Calculated properties

Q: What does rev-vdW-DF2 give for the band of the bend of OH bonded to Si (mixed with the Si-O stretch of OH bonded to Si; the lower in wavenumber of 2 such; 3 modes per cell) at the reacting site after the step O-H* + Hf(OiPr)4 → O-Hf(OiPr)3* + iPrOH on α-cristobalite SiO2(101) with 4.9 single silanols per nm² (1.6 nm² cell) (remark: not checked against measurements; the product may have lower forms)?
A: The infrared intensity (per cell, field normal to the surface) is 150 km/mol.